First-principles data

## IrRhGe4 [I41/amd, No. 141]
r²SCAN-L results
remark: doubtful: it includes the strain energy of another functional's geometry
formation energy from the elements: -0.2 eV per atom

## ordered Ba0.25Ca0.75Se(1 1 0) surface [P4/mmm, No. 123], 12.2 Å slab
rev-vdW-DF2 results
calculated minimum direct band gap: 2.035 eV

## GeS2 [I-42d], Cu substituting for Ge, 1 in 10
DFT-PBEsol results
total spin moment per cell: 0.972 Bohr magnetons
maximum atom-resolved spin moment: 0.111 Bohr magnetons

## YSi2, film with its surfaces parallel to the (10-11) planes, thickness t ≈ 8 Å
N12 results
E_vac − E_F: 3.8 eV

## Pd(0001) surface [R-3m, No. 166], 13.6 Å slab
PET-OMat-S (machine-learned potential) results
surface energy σ: 1.2 J/m2
experiment: Pd (fcc, Fm-3m): mean surface energy = 2.1 J/m²

## Ti3Si [Pm-3n], neutral Si vacancy, 32-atom cell, Si-rich
SevenNet-l3i5 (machine-learned potential) results
E_f: 4.0 eV

## Ta2Nb3VC3 [P3m1, No. 156], Ti-for-vanadium substitution, 1-in-4 replacement
GAM results
energy of substitution: -0.3 eV

## AgInP2Se6 [P-31c, No. 163], two-dimensional crystal, 4-layer slab
rVV10 results
calculated energy band gap: 0.4 eV